Calculated properties

When a loss peak (mostly the O-H stretch of weakly hydrogen-bonded OH bonded to Si) in the infrared difference spectrum (after less before, reacting groups only, field normal to the surface, 20 cm-1 line width) of the step O-HfCl3* + H → O-HfCl2* + HCl (earlier: HfCl4 binds at O-H and loses Cl as HCl) on alpha-cristobalite SiO2 (101) surface carrying 4.9 × 10¹⁴ single silanols/cm² (1.6 nm² cell) is calculated with r2SCAN+rVV10 (remark: not checked against measurements; the product may have lower forms), the integrated IR intensity of a single line as high as the loss peak, per cell is 77 km/mol.